TlPbBO3 (P3) by r2SCAN meta-GGA -> net moment 0.0 μB/atom